amorphous SiO2 with 4.1 OH per nm², band of the O-H stretch of OH bonded to Hf and Si (one mode per cell) at the reacting site before the step O-H* + (O)2HfCl2* → (O)3HfCl* + HCl (earlier: HfCl4 binds at O-H and loses Cl as HCl, then the grafted group loses Cl as HCl to another O-H), 1.5 nm² cell by PBEsol (remark: not checked against measurements; one small patch, and a learned potential made the glass) → surface-normal component of the infrared intensity per cell 90 km/mol
monoclinic ZrO2 (space group P21/c), Te on O's site, on the O site with 4 Zr neighbours at a mean 2.21 Å, net spin 1 μB at charge +5 and 0 μB at charge +4, in a metastable form at charge +4 by r2SCAN (remark: it has rearranged away from the named sites; one charge is never the lowest (negative U); an unsure charge correction) → mass-weighted atomic displacement between the relaxed +5 and +4 charge states 2.59 amu^½ Å, largest shift in atomic position between the relaxed +5 and +4 charge states 0.27 Å
conversion of [Sn(OH)6]²⁻ and H4SiO4 to [Sn(H3SiO4)(OH)5]²⁻ and H2O in the aqueous phase, ligand, in any protonation state: silicate by PBE0-D3(BJ)/SMD//B3LYP-D4 with no outer waters (remark: not checked against measurements, and ωB97M-V/SMD's mean absolute error on binding constants is 8.1 log units) → logarithmic equilibrium constant log K at 25 °C 6.5
germanium, N_Ge center, at the measured lattice, charge 0, spin 1/2, about C3v symmetry, nucleus: Ge with 1 N at 2.12 Å and 3 Ge at 2.49 to 2.50 Å, with the most spin, mean of 3 alike by DD-PBE0 on HSE06 geometries (remark: probably depends on the cell's size; sensitive to the k-mesh; the isotropic part lacks core polarization) → isotropic component of the germanium-73 hyperfine tensor -51.7 MHz, ⁷³Ge axial hyperfine parameter b (defined by A∥ = a + 2b) -2.59 MHz
clean Ru(0001), WF6 adsorbed, 1.01 nm² supercell by RPBE//r2SCAN+rVV10 (remark: not checked against measurements) → molecular adsorption energy (negative if bound) 0.95 eV
clean Mo(110), reaction [C5HF6O2]* + Mo(CO)6 → [C5HF6O2]Mo(CO)5* + CO at a full inhibitor layer of hexafluoroacetylacetone (enol) (bound by Hhfac → C5HO2F6* + ½ H2; 2.6 per nm²), 1.54 nm² supercell by rev-vdW-DF2//r2SCAN+rVV10 (remark: not checked against measurements; a higher saddle may lie on the way; an unconfirmed saddle) → ETS − E(separated reactants) 3.17 eV, activation barrier from the adsorbed state 3.49 eV
N_O in amorphous In-Ga-Zn-O (In:Ga:Zn = 10:1:1), O site originally coordinated by Ga (1.87 Å) and two In (2.19, 2.31 Å), EF at the CBM, referenced to ½N2 and ½O2 by DD-PBE0 (remark: a learned potential made the glass; not checked against measurements, and a related check on crystals missed; one site in one model) → charged-state formation energy (q = +1) 5.48 eV, charged-state formation energy (q = -1) 4.13 eV
manganese segregated at the Cu(111)∥N-terminated wz-AlN(000-1) coincidence interface, area per solute 0.72 nm², supercell with 13:9 surface cells, rotation angle 13.9°, in-plane strains in AlN of -2.2% and -2.2% by r2SCAN (remark: this method missed its lab check; an idealized interface, with no sites tried inside the AlN; the fracture surfaces are metastable; the conductor would break within itself first) → Δ(2γ_int) per solute atom in the Rice-Wang model, solute on the Cu fracture surface (negative = embrittling) 0.60 eV, change in work of separation per unit area (solute on the Cu fracture surface) 0.13 J m⁻²
K + Cu system (two neutral atoms in free space), lowest state found, referenced to the free atoms by scalar-relativistic Hartree-Fock (remark: not checked against measurements) → interaction energy at a separation of 0.5 Å 1051.7 eV, interaction energy at a separation of 0.6 Å 558.1 eV, interaction energy at a separation of 0.7 Å 308.3 eV, interaction energy at a separation of 0.8 Å 182.4 eV, interaction energy at a separation of 0.9 Å 114.7 eV, interaction energy at a separation of 1 Å 74.79 eV
perovskite-type SrHfO3 in which niobium replaces 1 of the hafnium atoms and nitrogen replaces 1 of the oxygen atoms in 8 formula units, zero-stress geometry in P1, lowest-energy atomic arrangement found, axes chosen so that apc ≤ bpc ≤ cpc by PBEsol (remark: not checked against measurements; includes local shifts around the defects) → mean Hf polar displacement ⟨ua⟩ 0.003 Å, avg. Hf polar shift ∥ b 0.002 Å, mean polar displacement Δ_Hf along c 0.014 Å
gas-phase bond fission of C2F3Br yielding CFBrCF + F, parent molecule: bromotrifluoroethylene by r2SCAN-D4//ωB97X-D3(BJ) (remark: not checked against measurements) → 0 K bond dissociation energy 5.26 eV
fourth transition state in the aqueous cleavage of the Si-N bond of Si(NH2)3-N(SiH3)2 (a cluster model of silicon nitride) by water (helped by NH3), 3 further explicit waters, etchant at 1 mol/L, associative path; at this point: H transfer by ωB97M-V/SMD//B3LYP-D4 → Wiberg bond index of the Si–N bond to the leaving group 0.45, IAO partial charge of the central Si 1.69 e, leaving N atom charge (IAO) -1.21 e
amorphous Ga2O3, O atom (bonded to 3 Ga; 3.01 Å from the defect) at interstitial H (charge -1; as a hydroxyl; nearest metals Ga at 2.4 Å, Ga at 2.7 Å, Ga at 2.8 Å, Ga at 2.9 Å and Ga at 3.1 Å) by r2SCAN (remark: not checked against measurements; a learned potential made the glass; metals trap two of the electrons, and in HSE06 such forms are almost never as stable as charge +1; without the cell's charged background, about 0.2 eV higher per unit of positive charge; with the core hole its sign may differ) → initial-state O 1s binding energy relative to the average for oxygen in the defect-free film -0.17 eV, ΔEB(O 1s, initial state) with respect to the same site in the defect-free cell -0.04 eV
Mo_S in free-standing monolayer 2H-MoS2 under 2% biaxial tensile strain by r2SCAN+rVV10 (remark: not checked against measurements) → defect formation energy (DFE) at q = 0 vs. Mo(bcc) and S(α) 5.39 eV, ΔEf, neutral charge state, Mo-rich conditions 4.02 eV, ΔEf, neutral charge state, S-rich conditions 8.13 eV
V_Si on Si-terminated C49-ZrSi2(130), ideal surface with the energetically preferred termination by PBEsol (remark: the same calculation in r2SCAN missed its lab check on pure metals' adatoms; this ideal face wouldn't be stable in equilibrium) → migration barrier along [001] 0.24 eV
diamond (carbon), O_C center, most favourable atomic arrangement for each defect charge by HSE06 (remark: the spin is unsure) → ΔE^f (q = 0, hydrostatic, ΔV/V0 = -1.5%) 184 meV, ΔE^f (q = 0, hydrostatic, ΔV/V0 = +1.5%) -183 meV, E_f(ε) − E_f(0) for charge state q = 0, biaxial strain ε = -2% in the (001) plane, most favorable orientation 166 meV, E_f(ε) − E_f(0) for charge state q = 0, biaxial strain ε = +2% in the (001) plane, most favorable orientation -573 meV, E_form(ε = -1%) − E_form(ε = 0), uniaxial σ ∥ [110], q = 0, lowest-energy orientation -58 meV, E_form(ε = +1%) − E_form(ε = 0), uniaxial σ ∥ [110], q = 0, lowest-energy orientation -162 meV
IGZO (space group P2/m), V_In–Ga_Zn pair, cation-ordered supercell, global-minimum configuration found per charge state by r2SCAN (remark: not checked against measurements) → lowest eigenvalue of the elastic dipole tensor in charge state -2, with the Fermi level at the VBM (positive for lattice expansion) -5.2 eV, middle eigenvalue of the elastic dipole tensor, charge state -2, EF at the valence band maximum (positive for lattice expansion) -1.5 eV, P1 in the -2 charge state for EF = Ev (elastic dipole principal values ordered P1 ≥ P2 ≥ P3, positive for dilatation of the crystal) -1.3 eV
In-Ga-Zn oxide (amorphous, 5:1:3 metal atomic ratio), O atom (bonded to 2 In, 1 Ga and 1 Zn at 2.05 to 2.13 Å), non-defective cell, melt-quench realization 3 by r2SCAN with semicore states (remark: such values missed their lab check; a learned potential made the glass) → ¹⁷O QCC (C_Q) 2.72 MHz
the gas-phase dissociative ionization e⁻ + tBu → CMe2 + CH3⁺ + 2 e⁻, parent molecule: tert-butyl radical by PBE0-D3(BJ)//ωB97X-D3(BJ) (remark: not checked against measurements; a ground state's spin is unsure) → thermochemical threshold Eth(0 K) 14.21 eV
the aqueous cleavage of the Mo-O bond of MoO2(OH)-OMoO2OH (a cluster model of MoO3) by H2PO4⁻, 3 further explicit waters, etchant at 1 mol/L, a path on which the metal first binds the new group by r2SCAN-D4/SMD//B3LYP-D4 (remark: this method missed its lab check; the vibrations don't confirm a saddle; includes the metal's uptake of water; the metal may hold too few waters; forms with a further bridge, which can be much lower, were left out) → Gibbs free energy of TS2 (Mo–O bond cleavage) relative to the separated reactants at 25 °C -25.2 kJ mol⁻¹
oxidation by aqueous H2O2 of the Si–Si bond in silicon modeled as a Si(OH)2F–SiH3 cluster, explicit solvation by 3 extra waters, 1 molar etchant, oxidation in more than one elementary step by DLPNO-CCSD(T)/CBS//B3LYP-D4 plus ωB97M-V/SMD solvation (remark: this method missed its lab check) → activation free energy at 25 °C (largest rise from the reactants or any earlier minimum) 82.8 kJ mol⁻¹, log10(k_Eyring/s⁻¹) per bond at 25 °C with 1 mol/L etchant -1.7
[GeF4(H2O)2](aq), geometry: octahedral, multiplicity: 1 by B3LYP-D4/C-PCM with no outer waters → minimum bond length r_min(Ge–F) 1.784 Å, max. Ge-F bond distance 1.789 Å, bond length R(Ge–OH₂) 2.029 Å
5-atom Cu nanocluster on NH2- and H-functionalized Si(100)-(2×1) (one of each per dimer, all NH2 along one edge of the row), lowest-lying isomer found, unreacted with the support by PBEsol (remark: the same calculation in r2SCAN+rVV10 missed its lab check; may include a change of the surface itself; an atom lies within the surface; rests on an intact structure that is metastable against reacting with the surface) → energy per metal atom referenced to the bulk phase of the metal 0.95 eV, binding energy per atom relative to free atoms (positive = bound) 3.12 eV, reaction energy for dissociation into adsorbed fragments of 3 and 2 atoms 0.74 eV
the gas-phase dissociative ionization e⁻ + Me2S → CH3SCH2 + H⁺ + 2 e⁻, parent molecule: dimethyl sulfide by CCSD(T)//ωB97X-D3(BJ) (remark: not checked against measurements) → thermochemical threshold Eth(0 K) 17.57 eV